Calculations on Nb2InC MAX phase in P63/mmc with PBE yield a density of electronic states g(E) within roughly 0.2 eV on either side of the Fermi level of 0.440 states/eV per atom. With r2SCAN, we obtain for TaSiC$_{2}$ in R$\bar{3}$m, No. 166 a density of electronic states g(E) within roughly 0.2 eV on either side of the Fermi level of 0.242 states/eV per atom, an average Fermi velocity of 7.005 10⁵ m/s, a directionally averaged bare plasma frequency of 5.885 eV, a bare in-plane plasma frequency ω$_{p}$,ab of 5.636 eV, a c-axis unscreened plasma energy of 6.353 eV and a direction-averaged ρλ of 10.68 10⁻¹⁶ Ω m².